First-principles data

cubic ordered Rb₀.₂₅Li₀.₇₅I (Pm3̄m, #221) | GGA-PBEsol (remark: doubtful: the cell and its end members may not have kept one structure) | E$_{mix}$ (ref. RbI and LiI, both Fm$\bar{3}$m) 157.9 meV atom⁻¹